| Crystal | Space group | Case | Theory | Remark | Result |
|---|---|---|---|---|---|
| gas-phase reaction [BaF2]2 → 2 BaF2 | - | - | a collision-limit estimate on ωB97M(2)//PBE0-D3(BJ) | not checked against measurements | upper-limit estimate of log10(k∞ / s⁻¹) at T = 200 °C -8.0; upper-limit estimate of log10(k∞ / s⁻¹) at T = 300 °C -3.5; upper-limit estimate of log10(k∞ / s⁻¹) at T = 400 °C -0.3 |
| F dopant at the O site of amorphous In-Ga-O with cation ratio In:Ga = 2:1 | - | parent site O, CN = 4: Ga 1.90 Å, In 2.14 Å, In 2.20 Å, In 2.43 Å, Fermi level: CBM, references: ½F2, ½O2 | HSE06 (relaxed in HSE06) | a learned potential made the glass; not checked against measurements; one site in one model | ΔEf (charge +1) -1.20 eV |
| S_Rh defect 1.2 Å below the Rh(110) surface | - | sulfur relaxes away from the ideal site | rev-vdW-DF2 | this method missed its lab check on pure metals | energy to replace one rhodium atom with sulfur, using gaseous H2S minus H2 as the source and solid rhodium as the sink -1.44 eV; seg. energy (ref. like site at depth 5.2 Å, negative favors this site) -2.25 eV |
| regular Si-Si bond near the nitrogen-incorporated SiO2/Si(001) interface | - | 1.2 Å into the Si from interface 1, total charge 0, reaction: Si-Si + HF → Si-F + H-Si | r²SCAN+rVV10 + transition-state theory with a kT/h prefactor | one path at one site in one model; not checked against measurements | log₁₀ of the forward reaction rate (s⁻¹) including zero-point energy at 125 °C -4.0; log₁₀ of the forward reaction rate (s⁻¹) including zero-point energy at 400 °C 3.1; zero-point-corrected log10 of the reverse reaction rate in s⁻¹ at 125 °C -8.3; zero-point-corrected log10 of the reverse reaction rate in s⁻¹ at 400 °C 0.6 |
| entrance-channel complex for gas-phase formation of Cu(SiClF2) from CuCl and SiF2 by insertion | - | spin singlet | ωB97M-V//ωB97X-D3(BJ) | not checked against measurements | H(298 K) − ΣH(free reactants, 298 K) -133.9 kJ/mol |
| Mo vacancy on Al-terminated A15 Mo3Al(111) | - | ideal surface with the energetically preferred termination | GGA-PBEsol | not checked against measurements; its lowest form is Al vacancy plus 2 × Al on Mo's site plus Mo on Al's site; this ideal face wouldn't be stable in equilibrium | E_form^eff (T = 300 °C, vs. bulk crystal at exact stoichiometry) -0.54 eV |
| 4H-SiC | P63mc | Cl on C's site, in its lowest form at each charge | HSE | not checked against measurements | formation energy change ΔE_form at the VBM for defect charge +3 and a -1.5% hydrostatic change in cell volume 218 meV; formation energy change ΔE_form at the VBM for defect charge +3 and a +1.5% hydrostatic change in cell volume -218 meV; formation enthalpy change of the defect in charge state +3 with -2% equibiaxial strain in the (001) plane, Fermi energy at the valence-band edge 805 meV; formation enthalpy change of the defect in charge state +3 with +2% equibiaxial strain in the (001) plane, Fermi energy at the valence-band edge -290 meV; formation enthalpy change of the defect in charge state +3 with uniaxial loading along [100] to -1% strain, preferred orientation, Fermi energy at the valence-band edge 312 meV; formation enthalpy change of the defect in charge state +3 with uniaxial loading along [100] to +1% strain, preferred orientation, Fermi energy at the valence-band edge -6 meV |
| monoclinic ZrO2 | P2_1/c, No. 14 | Os dopant on a Zr site (Os_Zr), spin-polarized, total moment 1 μB at charge state -3 and 0 μB at charge state -4, not the lowest-energy structure but a metastable one at charge state -4 | DD-r²SCAN | one charge is never the lowest (negative U); it has rearranged away from the named sites; such barriers missed their lab check, and real ones can be far lower | classical barrier to electron trapping by the defect in charge state -3, from configuration-coordinate curves 0.06 eV; Marcus barrier height for electron trapping at the defect with charge -3 0.06 eV |